Zr$_{2}$Si/Ge (100) interface | DFT (r2SCAN) | interfacial energy per unit area (γ$_{int}$): 0.37 J m-2
Ta$_{3}$Sb/4H-SiC (000$\bar{1}$) interface | DFT (r2SCAN) | interfacial energy per unit area (γ$_{int}$): 1.90 J m-2